Calculated properties

A C atom (bonded to 3 H and N; one of 6 alike) of intact adsorbed HfCp(NMe2)3 on clean β-Si3N4(0001) surface (coverage 0.67 per nm²) was studied in HSE06 ΔSCF on r2SCAN+rVV10 geometries (remark: its lab check passed, but had no case like this; the surface is metastable, as it has a lower form; partly dissociated, with a bond stretched by over 18%; at best metastable, as a reacted form is lower), where its core-level C 1s binding energy (from the vacuum level of the adsorbate-free surface, calibrated to one measured line) equals 291.16 eV. An O atom (bonded to 3 Ga at 1.82 to 1.93 Å) (the lower in coupling of 2 such) in Ga2O3 with an amorphous structure (defect-free, quenched sample 7) was studied in r2SCAN with semicore states (remark: such values missed their lab check; a learned potential made the glass), where its quadrupole coupling C_Q of ¹⁷O equals 3.56 MHz. Sn migration by the interstitial mechanism in NbC (Fm-3m) was studied in RPBE on r2SCAN geometries (remark: not checked against measurements; the ideal crystal is unstable in this method), where its migration barrier (in all three dimensions) equals 3.84 eV, its solution energy at the highest saddle (against bulk Sn) equals 14.86 eV, its energy of the true interstitial above the lowest form, where it takes a host atom's site equals 2.34 eV and its migration barrier as a true interstitial, never resting on a host atom's site equals 1.50 eV. Within r2SCAN, a Zn atom (with a share of the trapped electrons; neighbours O at 1.90, 2.08 and 2.35 Å; nearest metal Ga at 2.42 Å; 2.07 Å from the defect) at an O vacancy holding one H (charge -1; as H on metal; the missing O was bonded to 1 In, 1 Ga and 2 Zn; nearest metals Ga at 2.0 Å, Zn at 2.1 Å, Zn at 2.1 Å, In at 2.5 Å and Ga at 3.3 Å) in amorphous InGaZnO_x (In/Ga/Zn molar ratio 3/1/2) (remark: a learned potential made the glass; it may ionize in a larger cell; metals trap two of the electrons, and in HSE06 such forms are almost never as stable as charge +1) is found to have a gain of s electrons in the atom's sphere (relative to the same atom without the defect) of 0.11. Within rev-vdW-DF2 on r2SCAN+rVV10 geometries, one Xe atom in hydrogenated amorphous Si network (H12Si108) in which 10% of the atoms are H (at one cell's bottleneck, in a ring of 16 Si atoms, centred 1.33 Å from the nearest atom of the undisturbed glass, closest contact Xe to H 2.43 Å) (remark: not checked against measurements; a learned potential made the glass) is found to have a barrier to permeation (highest point of the easiest path through the glass, relative to the free gas) of 2.98 eV and a barrier to diffusion (highest point of the easiest path through the glass, relative to the lowest site) of 2.42 eV. Within optB88-vdW//rev-vdW-DF2, the bond-breaking step HCOOH* → HCO* + OH* on Ru(10-15) with a pre-adsorbed (EtCp) layer of 1.8 nm⁻² (1.69 nm² cell) (remark: not checked against measurements; an adsorbed state may be short-lived) is found to have a reaction energy (each species adsorbed separately) of -0.81 eV. Within r2SCAN, F migration by the interstitial mechanism in HfC (Fm-3m) (at rest F takes a site of C and pushes that atom out, at the highest saddle for diffusion in three dimensions, F next to 1 C) is found to have a shortest F-C distance of 1.52 Å, a distance of F from the nearest ideal C site of 1.09 Å and a length of F's hop of 1.33 Å. the reactant complex (RC) of the protolysis AlH(CH3)F(g) + HF(g) → AlHF2(g) + CH4(g) (singlet) was studied in r2SCAN-D4//ωB97X-D3(BJ) (remark: not checked against measurements), where its enthalpy at 298 K relative to the separated reactants equals -54.5 kJ/mol. substitutional Rh at a site 2.1 Å below the Cu(111) surface was studied in BEEF-vdW on rescaled rev-vdW-DF2 geometries (remark: the same calculation in rev-vdW-DF2 missed its lab check on pure metals), where its substitution energy (Rh taken from solid Rh, Cu returned to solid Cu) equals 0.01 eV and its segregation energy (from the like site 4.1 Å deep, negative if this site is favored) equals 0.15 eV. The reaction Si-N + H2 → Si-H + H-N of one molecule with one Si-N bond in amorphous-phase Hf2Si2O5N2 (at one 1.68 Å bond picked as typical, with the attacked Si bonded to 2 O and 2 N, and the leaving N to 2 Si and 1 Hf at angles of 126° and 134° to the bond) was studied in r2SCAN+rVV10 (remark: a learned potential made the glass; the attacked bond doesn't fully break), where its zero-point correction to the reaction energy (from the free gas and the empty glass) equals 0.28 eV. CdTe (F-43m) with P on 1.56% of the Te sites (2.3×10²⁰ cm⁻³) (periodic array of neutral dopants, at the undoped r2SCAN+rVV10 lattice, no spin-orbit coupling) was studied in TASK on r2SCAN geometries (remark: not checked against measurements), where its Fermi level below the valence band edge (undoped host with as many holes in jellium) equals 0.081 eV. Within r2SCAN, chromium diffusing by the vacancy mechanism in osmium (P63/mmc) (on Os's site, paired with a vacancy of Os) is found to have a Bader charge of Cr (at the transition state) of 0.92 e, a magnetic moment of Cr (at the transition state) of 1.27 μB, a relaxation volume (at the transition state) of -3.2 Å³ and a shortest Cr-Os distance (at the transition state) of 2.38 Å.